| crystal | symmetry | system | theory | result | measured |
|---|---|---|---|---|---|
| C5 Nb2 Si3 | R3m, rhombohedral | - | MACE-MPA-0 (machine-learned potential) | elastic modulus C44 10.05 GPa; Hill-averaged Poisson ratio 0.405 | - |
| cubic perovskite STO | - | -2% biaxial strain in the (111) plane | GW (G₀W₀@PBE) | calculated bandgap energy 3.35 eV | unstrained SrTiO3 (Pm-3m): band gap = 3.2 eV (bulk) |